Simulation summary

crystal  symmetry  system  theory  remark  formation energy [eV]
HfNiZn11  P-1  neutral Zn vacancy (next to 1 Hf, 1 Ni and 12 Zn), 26-atom cell, from the pure elements  AM05  doubtful: it includes the strain energy of another functional's geometry  1.32
CaY2Pd  P4/mmm  neutral Ca vacancy, 32-atom cell, from the pure elements  DFT-r2SCAN  -  1.15
Y4Sc3InN8  R3m  neutral N vacancy (V_{N}) (site 1 of 8), 48-atom supercell, referenced to the pure elements  DFT-HSE06  doubtful: it includes the strain energy of another functional's geometry  2.37
IrPd3  I4/mmm  neutral Ir vacancy (V_{Ir}), iridium-rich, 32 atoms/cell  DFT-PBEsol  -  0.65
CaYPd5Ge2  P4/mmm  neutral Y antisite on the Ca site (Y_{Ca}), 36-atom supercell, referenced to the pure elements  DFT-r2SCAN  -  -1.18
ScAlCl₆  R3  neutral chlorine-on-aluminum antisite, 32-atom simulation cell, with respect to the elemental phases  MACE-MPA-0+D3(BJ) (machine-learned potential)  -  7.51
Na2MnSiSe4  P-4  neutral Si vacancy, 32-atom cell, from the pure elements  DFT-HSE06  doubtful: it includes the strain energy of another functional's geometry  5.75
W3VS7Te  P3m1  neutral W vacancy (Vac_{W}) (site 3 of 3), 36-atom supercell, referenced to the pure elements  PET-OMat-S (machine-learned potential)  doubtful: it includes the strain energy of another functional's geometry  5.70
Ga8Te2Se3S3  P1  neutral Ga vacancy (site 5 of 8), 32-atom cell, from the pure elements  rev-vdW-DF2  -  2.14
Mg4IrRhSn2  P-6m2  neutral Sn vacancy (V_{Sn}) (next to 3 Rh), 32-atom supercell, referenced to the pure elements  DFT-PBEsol  -  3.01
Sc3CuZn3Si2  P31m  neutral Sc antisite on the Zn site (Sc_{Zn}), 27-atom supercell, referenced to the pure elements  optB88-vdW  doubtful: it includes the strain energy of another functional's geometry  0.81
calcite-type FeBO3  R-3c  neutral B antisite on the Fe site (B_{Fe}), 40-atom supercell, referenced to the pure elements  DFT-HSE06  doubtful: it includes the strain energy of another functional's geometry  1.15